DFT results

Te-substituted Si₃Ge (P-4m2, 3.12% of Ge atoms replaced, dopant density 3.8×10²⁰ cm⁻³), ordered alloy, periodically repeated neutral dopants, lattice constants fixed at the undoped r2SCAN values, no SOC by TASK on r2SCAN geometries (remark: the same calculation in HSE06 missed its lab check) => optical mass for the same number of electrons added to the frozen bands of the undoped host 0.433 m_e, unscreened intraband plasma energy ħω_p of the dopant-free host with the Fermi level rigidly shifted to the same electron density 1.55 eV